Calculated properties

We ran hybrid DFT (HSE06) on the (11-20) surface of ZnHfN2 in R-3m (9.9 Å film) and found that its ionization potential is 4.84 eV.

When an In$_{\mathrm{Al}}^{0}$ center (site 2 of 2) in Al$_{3}$Ga$_{4}$InP$_{8}$ in P-4m2 (32-site supercell) is calculated with DFT (r2SCAN), the mean outward shift of the defect site's first shell of neighbours is 0.135 Å and the largest shift of a host atom is 0.138 Å.

When the Al$_{4}$Cu (0001) surface in R-3m (thickness t = 11.1 Å) is calculated with DFT (LDA), the theoretical band gap is 0.00 eV.

When ordered Mg$_{0.2}$Cd$_{0.8}$S in I-4m2 is calculated with DFT-PBEsol, the elastic constant C13 is 53.92 GPa, the elastic constant C33 is 71.85 GPa, the elastic constant C44 is 26.35 GPa, the Poisson's ratio (Hill average) is 0.367, the longitudinal speed of sound in a polycrystal is 4.399 km/s and the transverse speed of sound in a polycrystal is 2.016 km/s.

When Zr2Se3Te in Cm is calculated with HSE03, the theoretical smallest direct gap is 0.362 eV.

We ran hybrid DFT (HSE06) on a Ru$_{\mathrm{Co}}$ center (next to 8 Co and 4 Cu) in Cu$_{2}$NiCo$_{5}$ in Pmm2 (1 out of 20) (remark: doubtful) and found that its net spin moment of the cell is 41.84 μB.

We ran hybrid DFT (HSE06) on AgHoTe$_{2}$ in P-42$_{1}$m (remark: doubtful) and found that its theoretical band gap is 1.53 eV.

We ran DFT (r2SCAN) on the Al$_{3}$InAsSb$_{3}$ (010) surface in Cm (thickness t = 8.7 Å) and found that its theoretical band gap is 1.18 eV.